{"compound": "a-HfO2, initially bare, with O swapped for 2 F at 10.0 nm⁻²", "system": "recoil ejection of HfF from the surface, HfF with its bridging ligands kicked collectively along the outward normal, 3 Hf–O + 2 Hf–F + 1 F–Hf bonds to the surface, Hf depth 3.39 Å below the top atom, cell area 1.19 nm², 0 K", "method": "RPBE on r2SCAN geometries", "remark": "not checked against measurements; a learned potential made the glass", "frozen-fragment dissociation energy for loss of neutral HfF [eV]": 17.94}
{"compound": "initially bare Al(110), then modified (added F: 6.7 per nm²)", "system": "recoil ejection of AlF from the surface, kick along the outward normal to the group AlF as a whole, which has 4 Al-F bonds to the surface and whose Al lies 1.64 Å below the highest atom, 0.90 nm² cell at 0 K", "method": "r2SCAN", "remark": "this method missed its lab check on differences between elements' cohesive energies", "frozen-fragment dissociation energy for loss of neutral AlF [eV]": 6.71}
{"compound": "initially bare Mo(100), then modified (added F: 15.2 per nm²)", "system": "recoil ejection of MoF3 from the surface, kick along the outward normal to the group MoF3 as a whole with ligands that it shared with its neighbours, which has 9 Mo-Mo and 3 F-Mo bonds to the surface and whose Mo lies 1.35 Å below the highest atom, 0.79 nm² cell at 0 K", "method": "r2SCAN+rVV10 on r2SCAN geometries", "remark": "the same calculation in r2SCAN missed its lab check on differences between elements' cohesive energies", "frozen-fragment dissociation energy for loss of neutral MoF3 [eV]": 9.20}